Computed values

famatinite-type Cu3SbSe4 by PBEsol (remark: doubtful: the average over energy may be far from the value at the Fermi level itself, and can even change the other way) -> N(E) within ~0.4 eV of E_F 0.419 states/eV per atom
WTaS4 (P-6m2), neutral Ta vacancy, 24-atom cell by LDA -> N(E) within ~0.4 eV of E_F 0.280 states/eV per atom
(100)-oriented ordered Hf0.5Ti0.5O2 surface (I-4m2, tetragonal), slab thickness = 3.9 Å by PBEsol -> ionization potential (IP) 7.25 eV
α-PbO (P4/nmm), sheet, 2 layers by LDA -> ionization potential (IP) 4.66 eV
(100)-oriented ordered Ga0.8Al0.2Sb surface (Imm2, orthorhombic), slab thickness = 8.7 Å by r2SCAN -> ionization potential (IP) 4.81 eV
ordered AlTe0.25Se0.375S0.375 (P3m1, trigonal) by PBE+D3(BJ) -> mass per unit volume 3.378 g cm⁻³, mean NN distance 2.455 Å, lattice constant a 3.749 Å, lattice parameter c 32.49 Å, average nearest-neighbor distance around Al (CN = 4) 2.485 Å
La3LuO6 (lanthanum lutetium oxide) (P3m1, trigonal) by MACE-MPA-0 (machine-learned potential) -> V/N 15.6 Å³ per atom
(110)-oriented thortveitite-type Mg2As2O7 surface, slab thickness = 15.3 Å by PBEsol -> E_surf 0.60 J/m²
theta-Al2O3 (C2/m, monoclinic) by PBE -> smallest interatomic separation 1.768 Å
ordered Cd0.2Hg0.8S (I-4m2, tetragonal) by MACE-MPA-0 (machine-learned potential) -> stiffness matrix element C44 23.85 GPa, VRH Poisson's ratio 0.361, polycrystalline longitudinal sound velocity 3.227 km/s, transverse sound velocity v_t of the polycrystalline aggregate 1.504 km/s, Θ_D (elastic) 168.2 K
ordered Hf0.75Zr0.25SnS4 (P2/m, monoclinic) by PET-MAD-S 1.6+D3(BJ) (machine-learned potential) -> transverse sound velocity v_t of the polycrystalline aggregate 2.417 km/s, Θ_D (elastic) 280.7 K
InGa2Al2As5 (Cm), (010) surface, 4.1 Å film by PET-OMAD-S (machine-learned potential) -> E_surf 0.58 J/m²
PtNiAl2 intermetallic (P4/mmm, tetragonal), (110) facet, slab thickness = 8.4 Å by PBEsol -> E_surf 1.46 J/m²
MgSiN2 (R3m, rhombohedral), carbon incorporated on the nitrogen sublattice (4-fold site), 12.5% C substitution by RPBE -> calculated gap between the highest occupied and lowest unoccupied levels 0.000 eV
Ni2TiSnO6 (nickel titanium tin oxide) (R3, rhombohedral) by PBEsol -> net magnetization 0.40 μB per atom
VPtNi intermetallic (Imm2, orthorhombic), (010) facet, slab thickness = 5.5 Å by RPBE -> electron work function 4.03 eV
Co3Pd2 intermetallic (I4/mmm, tetragonal), (110) facet, slab thickness = 3.7 Å by PBEsol -> N(E) within ~0.2 eV of E_F 1.283 states/eV per atom, spin polarization near the Fermi level -78.27 %, largest single-site spin moment (m_max) 1.986 μB
NiCu2 intermetallic (C2/m, monoclinic), (100) facet, slab thickness = 3.8 Å by LDA -> electron work function 4.92 eV
LiAlF4 (lithium aluminum fluoride) (P-43m, cubic), (110) facet, slab thickness = 8.8 Å by SevenNet-0 (machine-learned potential) -> E_surf 0.27 J/m²
WAlN2 (tungsten aluminum nitride) (P3m1, trigonal), (11-20) facet, slab thickness = 7.5 Å by PBE -> E_surf 1.25 J/m²
Pt3Pd2 intermetallic (R-3m, rhombohedral), (10-11) facet, slab thickness = 7.1 Å by PBEsol -> mean NN distance 2.670 Å, slab thickness d between the centres of the outermost atoms 6.462 Å, smallest interatomic separation 2.653 Å
InGa2Se3 (Cm), sheet, 1 layer by r²SCAN+D3(BJ) (remark: doubtful) -> electron affinity (EA) 3.86 eV
NiGa2O4 (nickel gallium oxide) (R3m, rhombohedral), lithium incorporated on the nickel sublattice (4-fold site), site fraction 1/4 by PBE -> calculated gap between the highest occupied and lowest unoccupied levels 0.000 eV
(100)-oriented rutile SnO2 surface, slab thickness = 9.7 Å by r2SCAN -> electron affinity (EA) 6.28 eV; vs experiment: SnO2 (P42/mnm): electron affinity 4.8 eV
Ba2HfZrO6 (P4/mmm), V substituting for Hf, 1 in 4 by r2SCAN -> lattice constant a 4.168 Å, lattice parameter c 8.307 Å, average of the 6 shortest interatomic distances from the doping site 1.999 Å, ΔV/V (per-atom volumes) -1.560 %
ZrSe2 (P21/c), (100) surface, 12.8 Å film by PBEsol -> mean NN distance 2.595 Å, slab thickness d between the centres of the outermost atoms 11.21 Å, smallest interatomic separation 2.508 Å
LuScSi2O7 (C2), neutral Lu interstitial, 33-atom cell, from the pure elements by MACE-MPA-0+D3(BJ) (machine-learned potential) -> formation energy 2.02 eV
ordered Mg0.75Zn0.25O (Cmmm, orthorhombic) by PBE -> lattice constant a 6.035 Å, b 8.538 Å, lattice parameter c 3.023 Å
MoGeSi (I4mm), (110) surface, 11.5 Å film by PBE (remark: doubtful: it includes the strain energy of another functional's geometry) -> E_surf 1.91 J/m²
ordered Al0.5In0.5Se (P1, triclinic) by GW (G₀W₀@PBEsol) -> calculated bandgap 2.24 eV
(0001)-oriented 2H-Si surface, 15.9 Å slab, dangling bonds saturated with H by WC -> ionization potential (IP) 4.48 eV
NiCo2SiGe (P3m1, trigonal) by PBE -> N(E) within ~0.2 eV of E_F 0.783 states/eV per atom